Calculated properties

According to r²SCAN, Y<sub>3</sub>AlC<sub>3</sub> (space group No. 51) has a phonon-limited resistivity at 300 K of 34.0 μΩ cm. According to GGA-PBEsol, WMn<sub>2</sub>B<sub>4</sub> (space group No. 71) has a phonon-limited resistivity at 300 K of 12.0 μΩ cm.